* Ba3Au2Al3 [Cmcm]: r²SCAN average Bader volume per Ba atom 30.4 Å³, average Bader volume per Au atom 37.6 Å³, average Bader volume per Al atom 23.6 Å³
* Pd3PtSi4 [No. 6]: r²SCAN average Bader volume per Pd atom 16.7 Å³, average Bader volume per Pt atom 20.0 Å³, average Bader volume per Si atom 12.1 Å³
* MgCu2-type LuAl2: r²SCAN average Bader volume per Lu atom 16.7 Å³, average Bader volume per Al atom 20.2 Å³
* TlIn2GaSe4 [No. 23]: r2SCAN+rVV10 average Bader volume per Tl atom 27.3 Å³, average Bader volume per In atom 22.7 Å³, average Bader volume per Ga atom 14.1 Å³, average Bader volume per Se atom 31.6 Å³
* Nb9VO25 [No. 82]: r²SCAN average Bader volume per Nb atom 9.3 Å³, average Bader volume per V atom 7.3 Å³, average Bader volume per O atom 15.0 Å³
* Mg4Ag15In [No. 123]: r²SCAN average Bader volume per Mg atom 6.2 Å³, average Bader volume per Ag atom 20.7 Å³, average Bader volume per In atom 18.3 Å³
* BaCa5Mg6 [No. 65]: r²SCAN average Bader volume per Ba atom 34.0 Å³, average Bader volume per Ca atom 18.9 Å³, average Bader volume per Mg atom 44.6 Å³
* CrFe3 [No. 223]: r²SCAN average Bader volume per Cr atom 11.4 Å³, average Bader volume per Fe atom 12.4 Å³
* Sc2NiCu [No. 123]: r²SCAN average Bader volume per Sc atom 11.2 Å³, average Bader volume per Ni atom 21.2 Å³, average Bader volume per Cu atom 21.5 Å³
* tungsten(VI) oxytetrabromide [No. 87]: r2SCAN+rVV10 average Bader volume per W atom 11.2 Å³, average Bader volume per O atom 12.9 Å³, average Bader volume per Br atom 32.9 Å³
* MnNi2RhN [P4/mmm]: r²SCAN average Bader volume per Mn atom 9.4 Å³, average Bader volume per Ni atom 10.1 Å³, average Bader volume per Rh atom 17.5 Å³, average Bader volume per N atom 8.1 Å³
* Pd2CuAg [R-3m]: r²SCAN average Bader volume per Pd atom 15.8 Å³, average Bader volume per Cu atom 11.7 Å³, average Bader volume per Ag atom 15.3 Å³
* Y2CuZn3Al4 [P-4m2]: r²SCAN average Bader volume per Y atom 16.6 Å³, average Bader volume per Cu atom 21.3 Å³, average Bader volume per Zn atom 24.5 Å³, average Bader volume per Al atom 12.9 Å³
* C14H10N4O6 [P21/c]: r2SCAN+rVV10 average Bader volume per C atom 9.9 Å³, average Bader volume per H atom 5.1 Å³, average Bader volume per O atom 15.8 Å³, average Bader volume per N atom 9.3 Å³
* Li2CrTiO4 [No. 62]: r2SCAN+U average Bader volume per Li atom 3.0 Å³, average Bader volume per Cr atom 7.6 Å³, average Bader volume per Ti atom 7.8 Å³, average Bader volume per O atom 12.8 Å³
* Pd2InSi [No. 59]: r²SCAN average Bader volume per Pd atom 19.1 Å³, average Bader volume per In atom 19.9 Å³, average Bader volume per Si atom 11.8 Å³